Simulation summary

## Cu2SiSe3 [Imm2], under an applied pressure of 2 GPa
PET-OMat-S (machine-learned potential) results
min. optical phonon freq. at Γ (imag. as negative): 52.59 cm⁻¹

## In2Ga5As7 [R3m]
MACE-MPA-0+D3(BJ) (machine-learned potential) results
min. optical phonon freq. at Γ (imag. as negative): 26.99 cm⁻¹

## Ba2Ga2TaNbO10 [P-1], +1.2% biaxial strain in the (001) plane
DFT-PBEsol results
min. optical phonon freq. at Γ (imag. as negative): 59.97 cm⁻¹
mean clamped-ion dielectric constant: 4.511
orientationally averaged refractive index in the long-wavelength limit: 2.124

## zinc-blende boron phosphide, uniaxial [001] strain of -1.6%
PET-MAD-S 1.6 (machine-learned potential) results
min. optical phonon freq. at Γ (imag. as negative): 811.6 cm⁻¹